Simulation summary

Calculations on trigonal ordered AlP0.5As0.5 (P3m1, no. 156) ((11-20) in-plane biaxial strain of -1.5%) with DFT (PBEsol) yield a strain normal to the (11-20) plane of 1.122 %.
With r2SCAN meta-GGA, we obtain for WMo6C7 (P-6m2) (-0.8% biaxial strain in the (11-20) plane) a strain normal to the (11-20) plane of 0.517 %.
Calculations on trigonal CrMoN2 (P-3m1, no. 164) ((11-20) in-plane biaxial strain of -2.25%) with DFT (PBE) (remark: doubtful) yield a strain normal to the (11-20) plane of 1.714 %.
Calculations on Ni4GeSi3 (R3) (-0.5% biaxial strain in the (11-20) plane) with DFT (PBEsol) yield a strain normal to the (11-20) plane of 0.537 %.
Calculations on CdZn2S2Te (P3m1) (-0.5% biaxial strain in the (11-20) plane) with DFT (PBEsol) yield a strain normal to the (11-20) plane of 0.521 %.
Calculations on rhombohedral AlCuSSe (R3m, no. 160) ((11-20) in-plane biaxial strain of -2.25%) with DFT (PBE) yield a strain normal to the (11-20) plane of 1.378 %.
With DFT (PBEsol), we obtain for hexagonal AgIn (P-6m2, no. 187) ((11-20) in-plane biaxial strain of -2%) a strain normal to the (11-20) plane of 3.038 %.
With DFT (PBEsol), we obtain for CuPt-ordered GaP0.5As0.5 ((11-20) in-plane biaxial strain of +0.75%) a strain normal to the (11-20) plane of -0.393 %.
With DFT (PBE), we obtain for rhombohedral C2TiV (R-3m, no. 166) ((11-20) in-plane biaxial strain of -3%) a strain normal to the (11-20) plane of 1.737 %.
With DFT (PBE), we obtain for trigonal MoN2Zr (P-3m1, no. 164) ((11-20) in-plane biaxial strain of +1%) a strain normal to the (11-20) plane of -0.660 %.
With DFT (PBE), we obtain for trigonal Ga2InP3 (P3m1, no. 156) ((11-20) in-plane biaxial strain of -3.6%) a strain normal to the (11-20) plane of 2.439 %.
With DFT (PBE), we obtain for trigonal ordered Mg0.25Cd0.25Zn0.5O (P3m1, no. 156) ((11-20) in-plane biaxial strain of +0.75%) a strain normal to the (11-20) plane of -0.784 %.
With DFT (PBE), we obtain for trigonal HfMoN2 (P-3m1, no. 164) ((11-20) in-plane biaxial strain of +1%) a strain normal to the (11-20) plane of -0.673 %.
Calculations on wurtzite AlSb ((11-20) in-plane biaxial strain of +0.5%) with DFT (PBE) yield a strain normal to the (11-20) plane of -0.298 %.
Calculations on magnesite (MgCO3) (R-3c) (+1.5% biaxial strain in the (11-20) plane) with DFT (PBE) yield a strain normal to the (11-20) plane of -0.752 %.
Calculations on rhombohedral AlO3Sc (R32, no. 155) ((11-20) in-plane biaxial strain of -1.5%) with DFT (PBEsol) yield a strain normal to the (11-20) plane of 1.160 %.
Calculations on rhombohedral CoNiO2 (R-3m, no. 166) ((11-20) in-plane biaxial strain of -1.2%) with DFT (PBE) yield a strain normal to the (11-20) plane of 1.628 %.
With DFT (PBEsol), we obtain for hexagonal Ag2Ba2BiP (P-6m2, no. 187) ((11-20) in-plane biaxial strain of +1.5%) a strain normal to the (11-20) plane of -1.089 %.
With DFT (PBEsol), we obtain for MgZn3O4 (P3m1) (-0.5% biaxial strain in the (11-20) plane) a strain normal to the (11-20) plane of 0.552 %.
Calculations on 4H-Si (P63/mmc, no. 194) ((11-20) in-plane biaxial strain of +1%) with DFT (PBEsol) yield a strain normal to the (11-20) plane of -0.503 %.
Calculations on CuPt-ordered InAs0.5Sb0.5 ((11-20) in-plane biaxial strain of -1.6%) with DFT (PBEsol) yield a strain normal to the (11-20) plane of 1.263 %.
Calculations on hexagonal Hf2S (P63/mmc, no. 194) ((11-20) in-plane biaxial strain of +1.5%) with DFT (PBE) yield a strain normal to the (11-20) plane of -1.176 %.
Calculations on hexagonal Co6LiP4 (P-6m2, no. 187) ((11-20) in-plane biaxial strain of -1%) with DFT (PBE) yield a strain normal to the (11-20) plane of 0.758 %.
With DFT (PBEsol), we obtain for hexagonal HfNi6Ta (P-6m2, no. 187) ((11-20) in-plane biaxial strain of -1%) a strain normal to the (11-20) plane of 0.842 %.